Computed values

r²SCAN+rVV10 run on Bi2Se in P-3m1 finished: total DOS at the Fermi energy calculated with SOC = 0.08 per eV per atom
r2SCAN meta-GGA run on NiAs-type IrSn finished: total DOS at the Fermi energy calculated with SOC = 0.41 per eV per atom